Computed values

| crystal | space group | case | functional | remark | result |
|---|---|---|---|---|---|
| beta-trisilicon tetranitride | - | As$_{N}$, 3-fold Si-coordinated N site, mean distance 1.74 Å, total magnetic moment 0 μB for q = 0 and 1 μB for q = -1 | HISS | one charge is never the lowest (negative U) | ΔQ (0/-1) 2.62 amu^½ Å; maximum displacement of any atom between the q = 0 and q = -1 geometries 0.26 angstrom |
| monoclinic HfO2 | P21/c | N on O's site, on the O site with 3 Hf neighbours at a mean 2.08 Å, net spin 1 μB at charge +2 and 0 μB at charge +1, in a metastable form at charge +2 | r²SCAN | one charge is never the lowest (negative U) | ΔQ (+2/+1) 2.55 amu^½ Å; maximum displacement of any atom between the q = +2 and q = +1 geometries 0.17 angstrom |
| wurtzite gallium mononitride | P6$_{3}$mc | Fe$_{Ga}$, total spin moment of 5 μB in the 0 charge state and 4 μB in the -1 charge state | HISS | this level is far from its measurements | ΔQ (0/-1) 0.91 amu^½ Å; maximum displacement of any atom between the q = 0 and q = -1 geometries 0.09 angstrom |